| compound | symmetry | method | volume per atom [Å³ per atom] |
|---|---|---|---|
| HfIrAs | P6₃mc, hexagonal | DFT (r2SCAN) | 17.5 |